- triclinic CsGeBrI2 (P1, No. 1), neutral iodine-on-germanium antisite defect, 30-atom host supercell: r²SCAN (remark: doubtful) total spin moment per cell 0.252 μB, largest atomic spin magnetic moment 0.063 μB
- trigonal GaIn3P2Sb2 (P3m1, No. 156), tin atom occupying an indium lattice site (next to 3 P and 1 Sb), Sn doping level: 16.7%: SOGGA (remark: doubtful) total spin moment per cell 0.100 μB, largest atomic spin magnetic moment 0.028 μB